Simulation summary

formula  case  method  remark  largest eigenvalue of the on-site force-constant matrix (all other atoms held fixed) [eV/Å²]  on-site IFC (intermediate axis, other atoms fixed) [eV/Å²]  on-site force constant along the softest direction (all other atoms fixed) [eV/Å²]
zinc-blende SiC  defect pair of carbon on the silicon site and carbon on the silicon site, 3C polytype, charge +2, Cs symmetry, atom: the defect's C with the shorter distance to its nearest C, with 3 C as neighbours  DFT (r2SCAN)  the structure may be metastable in r2SCAN  35.3  24.4  9.21